[revPBE+D3(BJ)] trigonal Al4S3Se (P3m1): ΔEf = -0.84 eV per atom
[r²SCAN+rVV10] orthorhombic HfO4V (Cmmm), +1.6% strain along [100], no Poisson relaxation: maximum site-projected spin moment = 1.018 μB
[GW (G₀W₀@PBE)] monoclinic GaH2O4Y (Pm), (001)-plane biaxial strain: -3%: calculated direct band gap = 5.371 eV
[PBE] galena (lead monosulfide) (Fm-3m): harmonic mean of the directional hole effective masses = 0.108 m₀ [measured: hole mass = 0.1 m_e (halite, density-of-states)]
[HSE06] indium sesquitelluride, 2D form: calculated direct band gap = 1.445 eV
[PBEsol] rhombohedral PbS4Zn3 (R3m): conduction-band effective mass = 0.63 m₀
[PBE0] 4H-cadmium(II) telluride: calculated band gap = 2.28 eV [measured: CdTe (sphalerite, F-43m): band gap = 1.5 eV (at Γ)]
[PBE] monoclinic NbO8Sc2Ta (P2): calculated band gap = 3.70 eV
[PBE] tetragonal Au4BClN2 (P4/mmm): D(E) averaged from about 0.2 eV below to about 0.2 eV above EF = 0.186 states/eV per atom
[MACE-MPA-0+D3(BJ) (machine-learned potential)] trigonal AlIn2N3 (P3m1): V/N = 13.9 Å³ per atom
[RPBE] trigonal AuCuIn (P3m1): ΔEf = 0.02 eV per atom
[rev-vdW-DF2] h-BN (P63/mmc), +2% uniaxial strain along [1-100]: conduction-band effective mass = 0.52 m₀